DFT results

With WC, we obtain for the (101) surface of Cu4 Pd5 (space group #139) (t_film = 10.1 Å) a mean density of states in a window of roughly ±0.2 eV centred on EF of 0.975 states/eV per atom.

Calculations on Bi replacing Te (site 2 of 2) in Pt3 S1 Se3 Te2 (space group #8) (1 of 12 replaced) with r²SCAN+D3(BJ) yield a length of lattice vector a of 12.20 Å, a length of lattice vector b of 3.815 Å, a c lattice constant of 8.457 Å, an average of the 3 shortest interatomic distances from the doping site of 2.729 Å and a volume change per atom of -0.100 %.

With r²SCAN+rVV10, we obtain for Co1 Pb3 Zr5 (space group #193) a mean density of states in a window of roughly ±0.4 eV centred on EF of 0.825 states/eV per atom.

Calculations on the (11-20) surface of K1 S2 Sc1 (space group #166) (t_film = 5.7 Å) with r2SCAN yield an EA of 2.75 eV.

Calculations on the (100) surface of Au1 Li1 S2 (space group #12) (t_film = 13.4 Å) with PBEsol yield an EA of 5.53 eV.

Calculations on Au1 In8 (space group #139) with HSE06 yield a calculated band-gap energy of 0.00 eV.

Calculations on Ca replacing Sr (3-fold site) in Pt2 Sn1 Sr5 (space group #140) (Ca doping level: 5%) with r²SCAN+SOC yield a mean density of states in a window of roughly ±0.4 eV centred on EF of 0.537 states/eV per atom.

Calculations on Zr8N8Te3Se (space group Imm2) with r2SCAN yield a ΔHf of -1.75 eV/atom.

Calculations on the (110) surface of Li2CdGe (space group Fm-3m) (9.0 Å film) with PBEsol yield a vacuum work function of 3.45 eV.

Calculations on InGa4PAs4 (space group Imm2) with r2SCAN yield an atomic volume of 23.3 Å^3/atom.

Calculations on the (11-20) surface of Ba1 Ca1 Ge2 Zn2 (space group #164) (t_film = 8.7 Å) with SOGGA yield a mean density of states in a window of roughly ±0.2 eV centred on EF of 0.173 states/eV per atom.

Calculations on Ag substituting for Ni (site 6 of 7) in Co6Ni7Cu (space group P3m1) (14.3% Ag) with PBEsol (remark: doubtful) yield a total spin moment per cell of 13.64 μB.

Calculations on the (001) surface of Ba1 Cu2 Hf1 Se4 (space group #23) (t_film = 4.2 Å) with HISS yield an EA of 2.78 eV.

Calculations on a neutral vacant N site (next to 3 Al and 3 Sc) in Al2 In1 N6 Sc3 (space group #12) (36-atom cell, chemical potentials of the pure elements) with PBEsol yield a formation enthalpy of 3.98 eV.

With WC, we obtain for Cr substituting for Sn in A15 V3Sn (space group Pm-3n) (1 in 8) a mean density of states in a window of roughly ±0.4 eV centred on EF of 1.288 states/eV per atom.

With r2SCAN, we obtain for the (001) surface of Ca1 Ge2 Pd4 (space group #136) (t_film = 9.6 Å) a surface energy σ of 1.40 J/m^2.

With r2SCAN, we obtain for Y replacing Sr in Au1 Sb1 Se3 Sr1 (space group #11) (1 of 4 replaced) a ΔE_sub of 0.10 eV.

Calculations on a two-dimensional structure of B1 Bi1 Ca1 S4 (space group #12) (1L) with r²SCAN+D3(BJ) (remark: doubtful) yield a direction-averaged hole mass mh (harmonic mean) of 0.595 m0.

With rev-vdW-DF2, we obtain for a sheet of YInSe3 (space group R3m) (1 layer) (remark: doubtful) an ionization potential of 5.07 eV.

Calculations on the (110) surface of Ga1 Ir1 Mg1 Ti1 (space group #216) (t_film = 19.7 Å) with HSEsol+SOC yield a vacuum work function of 4.01 eV.

With HSE06, we obtain for the (11-20) surface of Mg2 S4 Te1 Zn3 (space group #160) (t_film = 5.9 Å) a calculated Eg^dir of 3.217 eV.

Calculations on Ga replacing Zn in Ag3 Y4 Zn1 (space group #123) (1 of 4 replaced) with r2SCAN yield a mean density of states in a window of roughly ±0.4 eV centred on EF of 0.713 states/eV per atom.

With LDA, we obtain for Re at a substitutional site (site 1 of 2) in ST12 Ge (1 of 48 replaced) (remark: doubtful: it includes the strain energy of another functional's geometry) a ΔE_sub of 3.40 eV.

Calculations on a neutral interstitial F atom in Be1 Cu2 Ge1 Te4 (space group #82) (40-atom host supercell) with r2SCAN yield a maximum change in position of a host atom of 1.024 Å.

Calculations on Th3P4-type Th3As4 with TASK yield a threshold energy for strong absorption (10 per micrometer) of 1.464 eV, a power reflection coefficient at 589 nm of 40.77 %, an index of refraction at 589 nm of 3.912, a k at 589 nm of 1.514, an index of refraction at 193 nm of 2.123 and a k at 193 nm of 2.164.

With rev-vdW-DF2, we obtain for Cl substituting for Se (3-fold site) in orthorhombic Sb2Se3 (space group Pnma) (1 in 24) a ΔE_sub of -0.40 eV.

With HSE06, we obtain for a neutral vacant Cl site (site 2 of 2) in Cl6 K1 La1 Na2 (space group #146) (30-atom host supercell) a calculated maximum gap around the Fermi energy of 4.733 eV, a calculated ε(lowest unoccupied) − ε(highest occupied) of 0.900 eV, a total spin moment per cell of 1 μB and a maximum site-projected spin moment of 0.167 μB.

Calculations on the (001) surface of Mo6 Nb2 W1 (space group #12) (t_film = 9.8 Å) with r²SCAN+SOC yield a mean density of states in a window of roughly ±0.2 eV centred on EF of 0.789 states/eV per atom.

With rVV10, we obtain for a two-dimensional structure of Ga2 I6 Sn1 (space group #146) (thickness of 2 layers) a direction-averaged hole mass mh (harmonic mean) of 2.447 m0.

With PBEsol+D3(BJ), we obtain for a two-dimensional structure of Ga1 In1 S1 Se1 (space group #156) (1L) a direction-averaged hole mass mh (harmonic mean) of 0.284 m0.

With HSEsol, we obtain for the (001) surface of Be1 P2 (space group #92) (t_film = 12.7 Å) a calculated band-gap energy of 2.06 eV.

With HSE06, we obtain for the (010) surface of Rb2PdPtO4 (space group Amm2) (12.1 Å film) a mean density of states in a window of roughly ±0.2 eV centred on EF of 0.499 states/eV per atom.